| Formula | Symmetry | Case | Theory | Remark | E_surf with the bulk solid and H2 molecules as reference states [J/m2] |
|---|---|---|---|---|---|
| SnSi2Ge3(11-20) surface | P3m1 | H-terminated 6.1 Å slab | PBE | doubtful: it includes the strain energy of another functional's geometry | 0.217 |